Compound	Space group	System	Functional	Remark	Result
ordered Hf₀.₅Zr₀.₅O₂	Pc	Va_O, chemically ordered alloy, most stable configuration at every charge state	r²SCAN	its two charges lie on unlike sites or axes; not checked against measurements	transition level above valence band (+1/0) 3.09 eV; pressure coefficient of the transition level's height above the valence band (+1/0) -6 meV/GPa; pressure coefficient of the transition level's depth below the conduction band (+1/0) 19 meV/GPa
clean (101) face of TiO₂ in the anatase structure	-	Si atom (in C3H9Si; bonded to 3 C, and to O of the surface) of the adsorbed product of the step SiMe3(NMe2) → SiMe3* + NMe2*, at a coverage of 0.86/nm²	PBEsol ΔSCF on r²SCAN+rVV10 geometries	its lab check passed, but had no case like this; the product may have lower forms	core-level Si 2p3/2 binding energy (from the vacuum level of the adsorbate-free surface, calibrated to one measured line) 106.23 eV
ionizing electron–InH₂(AsH₃) collision in the gas phase that yields the InH₂ cation, a neutral AsH₃ fragment and 2 free electrons	-	-	B2GP-PLYP-D3(BJ)//ωB97X-D3(BJ)	not checked against measurements	thermochemical threshold energy at 0 K 6.97 eV
non-crystalline In–Ga–Zn oxide with [In]:[Ga]:[Zn] = 3:1:2	-	In atom (bonded to 5 O; 3.59 Å from the defect) at interstitial H (charge -1; as H on metal; nearest metals In at 1.7 Å, Zn at 2.4 Å, Zn at 2.4 Å, Zn at 2.5 Å and In at 2.8 Å)	HSE06 on r²SCAN geometries	such values missed their lab check, which had only other elements; a learned potential made the glass; usually not the lowest form at this charge	quadrupole coupling C_Q of ¹¹⁵In -263 MHz
wurtzite AlN containing 8.33 at.% lanthanum relative to total cations	-	single-domain (0001) epitaxial film, -1% biaxial strain, alloy modeled by one Al₄₄La₄N₄₈ SQS	LDA	not checked against measurements	elastic constant C11 340 GPa; elastic constant C12 153 GPa; elastic constant C13 117 GPa; elastic constant C33 347 GPa; elastic constant C44 88 GPa
TiN(111) slab capped by a complete O plane in place of the next N plane, with one O–H bond per three capping O atoms	-	C atom (in CH3O3S, which has no bond to the surface; bonded to 3 H and S) of reacted MeSO3H (split into CH3O3S (with no bond to the surface) and H (on O)), at a coverage of 1.08/nm²	PBEsol ΔSCF on r²SCAN+rVV10 geometries	not checked against measurements; an idealized termination; other products may be lower; the hole is probably overscreened in this small cell; a charge-transfer final state, so the main line may lie higher	core-level C 1s binding-energy shift (relative to C bonded to 3 H and S in gaseous MeSO3H, after adding the adsorbate-free surface's work function) -2.12 eV
the gas-phase dissociation WO2S⁻ → WO2⁻ + S	-	-	ωB97M-V//ωB97X-D3(BJ)	not checked against measurements	dissociation energy at 0 K 5.88 eV
amorphous Hf2Si2O5N2	-	reaction Si-O + HF → Si-F + H-O of one molecule with one Si-O bond, at one 1.59 Å bond picked as typical, with the attacked Si bonded to 2 O and 2 N, and the leaving O to 1 Si and 1 Hf at an angle of 171° to the bond	r²SCAN+rVV10	a learned potential made the glass; other bonds change too; rough, as the saddle's unstable mode wasn't resolved; the attacked bond doesn't fully break	zero-point correction to the transition-state energy (relative to the free gas and the empty glass) 0.06 eV
B2 rhodium aluminide	Pm3̄m	crystal structure from r2SCAN	LAK	-	mean Fermi velocity 8.73 ×10⁵ m/s
pair of neutral Ba and Au atoms in vacuum	-	for the lowest-energy unrestricted determinant found	scalar-relativistic r²SCAN	-	net number of unpaired spins (0.9 Å apart) 1; net number of unpaired spins (1 Å apart) 1; net number of unpaired spins (1.1 Å apart) 1; net number of unpaired spins (1.2 Å apart) 1; net number of unpaired spins (1.3 Å apart) 1; net number of unpaired spins (1.4 Å apart) 1
AlSb	F-43m	As on Al's site, with the pure elements as reservoirs	HSE	not checked against measurements	formation energy with Fermi level in mid gap 1.89 eV; most stable charge with Fermi level in mid gap 0.00 e; formation energy with Fermi level at valence band top (charge +2) 1.02 eV; formation energy with Fermi level at valence band top (charge +1) 1.24 eV; formation energy with Fermi level at valence band top (charge 0) 1.89 eV
interstitially incorporated Mo in amorphous Nb₂O₅	-	q = +2, EF = Eg/2 above the VBM, average of the lowest-energy sites of all cells	HSE06 on r²SCAN geometries	not checked against measurements; a learned potential made the glass	solution energy (against a free Mo atom) -7.21 eV
gaseous NiCl2(PH3)	-	name: dichloro(phosphine)nickel	ωB97M-V//ωB97X-D3(BJ)	-	ground-state spin multiplicity 3
the gas-phase reaction Al(C2H5)2Cl → Al(C2H5) + CH3CH2Cl	-	-	optB88-vdW//PBE0-D3(BJ)	not checked against measurements	reaction enthalpy at 298 K 308.8 kJ/mol
O vacancy with added H near the amorphous HfO₂/amorphous InGaZnO₄ interface	-	at a depth of 1.1 Å in amorphous HfO₂ from interface 1	HISS	one site in one model; shallow levels aren't counted; the passivant doesn't stay bonded at the defect; a nearby site is lower; a lower state of another sort isn't counted; includes a wider rearrangement of the stack	stable charge across the gap of amorphous InGaZnO4 3 e
MoOCl₄(a) → MoCl₄(a) + O(a) on the Mo(110) surface with a preadsorbed chlorine density of 5.3 atoms/nm²	-	slab area 1.12 × 10⁻¹⁴ cm² per cell	harmonic transition-state theory on r²SCAN+rVV10//rev-vdW-DF2	the same calculation in rev-vdW-DF2 missed its lab check on clean surfaces' barriers; the layer rearranges into a higher form than its reference, and a lower one may exist; it may split as it lands; the saddle has no imaginary mode on a rigid slab; the barrier may be too low, as DFT didn't follow the whole path	log10 of the forward rate constant in s⁻¹ (200 °C) 8.3; log10 of the forward rate constant in s⁻¹ (300 °C) 9.1; log10 of the forward rate constant in s⁻¹ (400 °C) 9.6; log10 of the backward rate constant in s⁻¹ (300 °C, per site at unit coverages) -0.2